{"compound": "AlAgTeSe", "space_group": "I2₁2₁2₁, #24", "system": "(011) slab, top layer Ag, then Te, from the bulk band edges", "method": "r2SCAN+rVV10", "E_vac − E_CBM [eV]": 3.97}
{"compound": "V₃SrO₇", "space_group": "Pnma, #62", "system": "(100) slab, top layer 2 O, then O, from the bulk band edges", "method": "r2SCAN+U", "E_vac − E_CBM [eV]": 2.96}